We ran PBEsol on NiFe (P-6m2) (shear strain of +3% between the [1-100] and [0001] directions) and found that its average nearest-neighbour interatomic distance is 2.455 Å, its minimum distance from Fe to its nearest neighbors is 2.455 Å and its distance from Fe to its farthest first-shell neighbor is 2.525 Å.
We ran r2SCAN+D3(BJ) on BPS₄ (I222) ((001) plane strained biaxially by +3.6%, remaining dimensions unchanged) and found that its average nearest-neighbour interatomic distance is 1.968 Å, its minimum distance from P to its nearest neighbors is 2.058 Å and its distance from P to its farthest first-shell neighbor is 2.058 Å.
We ran PBEsol on MnS (P63/mmc) (on the lattice of MnSe) and found that its average nearest-neighbour interatomic distance is 2.585 Å and its average distance from the S site to its 6 nearest neighbors is 2.585 Å.
We ran PBE+D3(BJ) on TiPtS4 (P2/m) (on the lattice of HfPtS4) and found that its average nearest-neighbour interatomic distance is 2.423 Å and its average distance from the Ti site to its 6 nearest neighbors is 2.455 Å.
We ran r2SCAN on B33 ZrNi ((001) plane strained biaxially by -2.4%, remaining dimensions unchanged) and found that its average nearest-neighbour interatomic distance is 2.616 Å, its minimum distance from Ni to its nearest neighbors is 2.599 Å and its distance from Ni to its farthest first-shell neighbor is 2.706 Å.
We ran PBE on Ti₃B₂Si (P6₃/mmc) ((0001) plane strained biaxially by +1.6%, remaining dimensions unchanged) and found that its average nearest-neighbour interatomic distance is 2.319 Å, its minimum distance from Si to its nearest neighbors is 2.730 Å and its distance from Si to its farthest first-shell neighbor is 2.730 Å.
When Fe₅Ni (Cmmm) (shear strain of +4.5% between the [100] and [010] directions) is calculated with PBE, the average nearest-neighbour interatomic distance is 2.465 Å, the minimum distance from Fe to its nearest neighbors is 2.460 Å and the distance from Fe to its farthest first-shell neighbor is 2.487 Å.
We ran PBEsol on klockmannite CuSe (P63/mmc) (+1.6% biaxial strain in the (0001) plane, other dimensions held) and found that its average nearest-neighbour interatomic distance is 2.381 Å, its minimum distance from Cu to its nearest neighbors is 2.323 Å and its distance from Cu to its farthest first-shell neighbor is 2.447 Å.